DFT results

HSE06 gives a defect pair of substitutional sulfur and substitutional gallium in diamond-cubic germanium (Fd-3m, no. 227) (at the measured lattice, charge 0, spin 1/2, about C3v symmetry, nucleus: S with 3 Ge at 2.48 to 2.49 Å and 1 Ga at 2.52 Å, part of the defect, 2.48 Å from the atom with the most spin) (remark: the cell is far too small for this state; sensitive to the k-mesh; the isotropic part lacks core polarization) a principal ³³S hyperfine value (smallest in size) of 257 MHz, a principal ³³S hyperfine value (middle in size) of 257 MHz and a principal ³³S hyperfine value (largest in size) of 272 MHz.
HSE06 predicts that a defect pair of a substitutional sulfur impurity at the oxygen site and a substitutional indium impurity at the gallium site in monoclinic gallia (charge +1, spin 1/2, on the O site with 3 Ga at a mean 1.91 Å and the Ga site with 6 O at a mean 2.00 Å, about C1 symmetry, nucleus: S with 2 Ga at 2.23 to 2.34 Å, 1 O at 2.39 Å and 1 In at 2.53 Å, part of the defect and with the most spin) (remark: this charge is never the stable one; the isotropic part lacks core polarization) has a principal ³³S hyperfine value (smallest in size) of 58.7 MHz, a principal ³³S hyperfine value (middle in size) of 59.6 MHz and a principal ³³S hyperfine value (largest in size) of 203 MHz.
HSE06 predicts that a substitutional sulfur impurity at the oxygen site in monoclinic zirconium oxide (P2_1/c, no. 14) (charge +1, spin 1/2, on the O site with 3 Zr at a mean 2.09 Å, about C1 symmetry, nucleus: S with 2 O at 2.34 to 2.60 Å and 4 Zr at 2.45 to 2.94 Å, part of the defect and with the most spin) (remark: this charge is never the stable one; the isotropic part lacks core polarization) has a principal ³³S hyperfine value (smallest in size) of -30.4 MHz, a principal ³³S hyperfine value (middle in size) of -31.0 MHz and a principal ³³S hyperfine value (largest in size) of 145 MHz.
HSE06 gives substitutional sulfur in diamond cubic elemental silicon (Fd-3m, no. 227) (charge +1, spin 1/2, about Td symmetry, nucleus: S with 4 Si at 2.44 Å, part of the defect, 2.44 Å from the atom with the most spin) (remark: the isotropic part lacks core polarization) a principal ³³S hyperfine value (smallest in size) of 328 MHz, a principal ³³S hyperfine value (middle in size) of 328 MHz and a principal ³³S hyperfine value (largest in size) of 328 MHz.